Computed values

[DFT (r2SCAN)] Cs₂Sr(CO₃)₂ (space group R3̄m): modulus of the oxygen nuclear quadrupole coupling e²Qq/h = 7.63 MHz, highest ν_NQR(O) = 2.02 MHz
[r2SCAN+rVV10] K₂BaInAs₂ (space group Pmc2₁): modulus of the indium nuclear quadrupole coupling e²Qq/h = 81.4 MHz, highest ν_NQR(In) = 12.5 MHz